Computed values

- clean Cu(111) surface after uptake of 18.2 O atoms/nm², surface area of 0.66 nm² per cell: r2SCAN+rVV10 (remark: a rebuilt layer, which a real surface needn't reach; r2SCAN+rVV10's magnetism here may be an artefact) Q_Bader (mean, before modification) of surface Cu that ends up bonded to 1 added O 0.02 e, post-modification mean Bader charge of surface Cu bound to 1 added O 0.23 e, starting mean length of the surviving Cu–Cu back bonds at surface Cu to which 1 added O will be bonded 2.515 Å, mean bond distance from surface Cu carrying 1 added O to its back-bonded Cu neighbors, intact bonds, after modification 2.541 Å
- amorphous SiO2 with 4.1 OH per nm², carrying the product of O-H* + Ru(C6H6)(chd) → O-Ru(C6H6)(chd·H)*, H2 adsorbed, A = 1.45 nm² per cell: ωB97M-V//r2SCAN+rVV10 (remark: not checked against measurements; one patch of a glass that a learned potential made; the precursor's own reaction is doubtful; the reference surface relaxed to a lower form; the slab has a lower form) energy of molecular adsorption, with negative values meaning bound -0.11 eV
- Ni₅Al₃ (amorphous), static configuration from a melt quench: LDA + Kubo-Greenwood on PBEsol geometries (remark: the same calculation in r2SCAN missed its lab check on glasses; a learned potential made the glass) residual resistivity 84.4 μΩ·cm
- Ti at the Rh(111)/3C-SiC(111) coincidence interface with Si-terminated SiC, 0.75 nm² of interface per solute atom, surface cell ratio 4:3, relative rotation 30°, residual SiC strain 0.7% / 0.7%: RPBE (remark: the same calculation in r2SCAN missed its lab check; an idealized interface, with no sites tried inside the SiC; the conductor would break within itself first) Rice-Wang change in work of separation per solute atom, solute on the Rh fracture surface (negative if embrittling) -0.29 eV
- adsorbate-free Mo (110) facet, surface Mo atom (bonded to 10 Mo, and to N of the adsorbate; 0.1 Å above the adsorbate-free surface's top heavy atom; one of 2 alike) beside intact adsorbed 1,2,4-triazole, surface coverage 0.89 nm⁻²: PBEsol ΔSCF on r2SCAN+rVV10 geometries (remark: its lab check passed, but had no case like this) Mo 3d5/2 XPS peak position on a Fermi-referenced binding-energy scale calibrated with one measured line 227.81 eV, Mo 3d5/2 binding energy shift relative to the substrate peak -0.09 eV
- ionization of the monoanion [TeF₆(OH)]⁻ to the dianion [TeOF₆]²⁻ and H⁺ in aqueous media: ωB97M-V/C-PCM//B3LYP-D4 with no outer waters and a literature proton hydration energy (remark: the same calculation in ωB97M-V/SMD missed its lab check) pK_a at 25 °C 3.0
- product complex of the gas-phase ligand exchange ScCl3 + Al(N(CH3)2)3 → Sc(N(CH3)2)Cl2 + Al(N(CH3)2)2Cl, multiplicity = 1: ωB97X-D3(BJ) Sc-Cl internuclear distance for the bond broken in going from reactants to products 4.55 Å, Sc–Cl Mayer BO (bond cleaved in the reaction) 0.00, Al-N internuclear distance for the bond broken in going from reactants to products 1.95 Å, Al–N Mayer BO (bond cleaved in the reaction) 0.61, Sc-N internuclear distance for the bond formed in going from reactants to products 2.13 Å, Mayer bond order of the Sc–N bond formed in the reaction 0.60
- step from cyclo[C(CHCH₂)CHCHCHCH]* and O* (initial state) to cyclo[C(CHCH)CHCHCHCH]* and OH* (final state) on the Co(0001) facet: rev-vdW-DF2 (remark: this method missed its lab check) E_act vs. separately adsorbed reactants 1.09 eV